Computed values

We ran r2SCAN+rVV10 on Rb2LiRuCl6 (space group P-3m1, trigonal) and found that its energy separation to the next valence band of the same spin is 0.01 eV. When YPdF6 (space group P-1, triclinic) is calculated with r²SCAN, the energy separation to the next valence band of the same spin is 1.02 eV. When NaCeP2Se6 (space group P21/c, monoclinic) is calculated with r2SCAN+rVV10, the energy separation to the next valence band of the same spin is 0.00 eV and the absolute VBM↑–VBM↓ separation is 0.69 eV. We ran r2SCAN+U on TlCoCl3 (thallium cobalt trichloride) (space group P63/mmc, hexagonal) and found that its energy separation to the next valence band of the same spin is 0.00 eV. We ran r²SCAN on AcPuPO2 (space group Cmcm) and found that its energy separation to the next valence band of the same spin is 0.27 eV. When K2VI5 (space group C2, monoclinic) is calculated with r2SCAN+U+rVV10, the energy separation to the next valence band of the same spin is 0.00 eV. When UTa2OS6Cl6 (space group P-1, triclinic) is calculated with r2SCAN+rVV10, the energy separation to the next valence band of the same spin is 0.01 eV and the absolute VBM↑–VBM↓ separation is 0.80 eV. We ran r2SCAN+U+rVV10 on Co(NH3)2Cl2 (space group C2/m) and found that its energy separation to the next valence band of the same spin is 0.00 eV. When K2TaCl6 (space group I4/mmm) is calculated with r2SCAN+rVV10, the energy separation to the next valence band of the same spin is 2.91 eV. When Tl3ScU2Se6 (space group C2/m, monoclinic) is calculated with r2SCAN+rVV10, the energy separation to the next valence band of the same spin is 0.00 eV. We ran r²SCAN on NaPdF4 (space group P21/c, monoclinic) and found that its energy separation to the next valence band of the same spin is 0.56 eV. We ran r²SCAN on RbBaPdF6 (space group Imma, orthorhombic) and found that its energy separation to the next valence band of the same spin is 0.70 eV.